With GGA-PBEsol, we obtain for Fe3IrSi4 in R3 a volume per atom of 11.4 Å³/atom. Calculations on LiRhSe2 in P-3m1 (at 4 GPa) with PBE0 yield a theoretical smallest direct gap of 2.278 eV. With r²SCAN, we obtain for In₂Ge₅ in R3̄m, rhombohedral a theoretical energy band gap of 0.00 eV. With HSE, we obtain for hexagonal ZrO in P6̄2m, hexagonal a density of states within about 0.2 eV of the Fermi energy of 0.018 states/eV per atom. Calculations on ZnBa₃As₂O in P4/mmm, tetragonal with SevenNet-l3i5 (machine-learned potential) (remark: without LO-TO splitting) yield an ω_max(Γ) of 303 cm-1. Calculations on NbZrW2C4 in P2/m with HISS yield a theoretical energy band gap of 0.00 eV. With HSE, we obtain for Ni₇Pt in P6̄m2, hexagonal (at the lattice parameters of CoNi₇) a theoretical energy band gap of 0.00 eV. Calculations on Ba2CoAuN in P4/mmm with MS0 yield a volume per atom of 23.3 Å³/atom. With r²SCAN, we obtain for Au₃Ag₂Pd₄ in Immm, orthorhombic a theoretical energy band gap of 0.00 eV. With GGA-PBEsol, we obtain for ordered Al₀.₆In₀.₄As₀.₄Sb₀.₆ in Cm, monoclinic a volume per atom of 28.7 Å³/atom. Calculations on CHF3 in P63 (at 3 GPa) with HSE06+D3 yield a theoretical energy band gap of 12.01 eV. With SevenNet-l3i5 (machine-learned potential), we obtain for Mo₉TiZr₂ in Immm, orthorhombic a volume per atom of 16.7 Å³/atom.